{"compound": "Cr7Se8", "space_group": "C2/m", "system": "S substituting for Se (site 1 of 3), 1 in 16", "method": "PBEsol+DMFT", "maximum PM-phase persistent d-shell moment [Bohr magnetons]": 3.621, "largest instantaneous d-shell magnetic moment [Bohr magnetons]": 3.816}